r2SCAN+rVV10 run on α-cristobalite SiO2(101) with a single-silanol density of 4.9 nm⁻², loss peak (mostly the symmetric C-H stretch of CH3 bonded to Si) in the infrared difference spectrum (after less before, reacting groups only, field normal to the surface, 20 cm-1 line width) of the step O-SiMe3* + ZnEt2 → O-ZnEt* + SiMe3Et (earlier: SiMe3(NMe2) binds at O-H and loses NMe2 as HNMe2), 1.6 nm² cell (remark: not checked against measurements; the product may have lower forms) finished: decrease in IR intensity per cell (single-line equivalent, matched by peak height) = 1.9 km/mol